First-principles data

r2SCAN gives Ti3MoC3N (R3m, No. 160) (-1.5% biaxial strain in the (10-10) plane) an electronic density of states near the Fermi level (within about 0.2 eV) of 0.356 states/eV per atom, a strain energy Es of 9.188 meV atom⁻¹ and an average in-plane stress (tensile positive) of -10.04 GPa. r2SCAN predicts that MgRuIn (Amm2, No. 38) (-2.4% biaxial strain in the (001) plane) (remark: doubtful: the average over energy may be far from the value at the Fermi level itself, and can even change the other way) has an electronic density of states near the Fermi level (within about 0.2 eV) of 0.373 states/eV per atom. LDA predicts that TiNbGe2Si2 (C2, No. 5) has an electronic density of states near the Fermi level (within about 0.2 eV) of 0.301 states/eV per atom. optB86b-vdW predicts that Nb7Mo (P4/mmm, No. 123) (+1.5% biaxial strain in the (110) plane, other dimensions held) has an electronic density of states near the Fermi level (within about 0.2 eV) of 1.378 states/eV per atom. MS1 gives NaCl-type indium arsenide (at 1 GPa) an electronic density of states near the Fermi level (within about 0.2 eV) of 0.544 states/eV per atom and an average Fermi velocity of 8.736 10⁵ m/s. SCAN predicts that Sc2ZrTaN4 (P2/m) has an electronic density of states near the Fermi level (within about 0.2 eV) of 0.272 states/eV per atom. r2SCAN gives Ni2CuAl (Pmmn, No. 59) (on the lattice of Ni2CuSn) an electronic density of states near the Fermi level (within about 0.2 eV) of 0.467 states/eV per atom. N12 gives ScIrAl (P-62m) an electronic density of states near the Fermi level (within about 0.2 eV) of 0.667 states/eV per atom.